DFT results

RPBE ΔSCF on r2SCAN+rVV10 geometries predicts that a surface Mo atom (bonded to H and 10 Mo, and to C and Hf of the adsorbate; 0.1 Å above the adsorbate-free surface's top heavy atom; one of 2 alike) beside reacted HfCp2Cl2 (split into C10H9ClHf (on Mo), H (on Mo) and Cl (on Mo)) on clean (110) surface of molybdenum (coverage 0.89 per nm²) (remark: its lab check passed, but had no case like this; other products may be lower) has a core-level Mo 3d5/2 binding energy (from the Fermi level, calibrated to one measured line) of 227.78 eV and a core-level Mo 3d5/2 binding-energy shift (relative to the substrate's own line) of -0.12 eV.